First-principles data

Crystal; Symmetry; Functional; Result; observed
CoBaF4; Cmc21, orthorhombic; r²SCAN; "D_calc 5.14 g/cm³; ΔE vs. competing phases 15 meV/atom; cohesion energy 4.93 eV/atom"; density = 4.98 g/cm³ (single crystal)
SrHF3; P4/nmm, tetragonal; GGA-PBE; ΔEf -3.02 eV/atom; -